DFT results

[r²SCAN] AgCu₇ (space group C2/m): NN Cu–Cu separation = 2.50 Å, NN Cu–Ag separation = 2.58 Å
[r²SCAN] NH4AgCl3 (space group P-4m2): NN N–H separation = 1.03 Å, NN H–Cl separation = 2.50 Å, NN Ag–Cl separation = 2.51 Å
[r2SCAN+U+rVV10] MnRbI₃ (space group P1̄): NN Mn–I separation = 2.65 Å, NN Rb–I separation = 3.63 Å
[r²SCAN] Au₅Ti₃ (space group P4/mmm): NN Ti–Au separation = 2.80 Å
[r²SCAN] Y3RuIr2In2Sn (space group Amm2): NN Ru–Sn separation = 2.68 Å, NN Ru–In separation = 2.77 Å, NN Ir–Sn separation = 2.82 Å, NN Y–Ir separation = 2.98 Å
[r²SCAN] CdAuCe (space group P6̄2m): NN Au–Cd separation = 2.86 Å, NN Ce–Au separation = 3.15 Å
[r²SCAN] Ni₅Co₂Fe₂ (space group C2/m): NN Co–Ni separation = 2.45 Å, NN Fe–Co separation = 2.46 Å, NN Ni–Ni separation = 2.46 Å
[r²SCAN] TiSr₂BaO₅ (space group Immm): NN Ti–O separation = 1.94 Å, NN Sr–O separation = 2.50 Å, NN Ba–O separation = 2.91 Å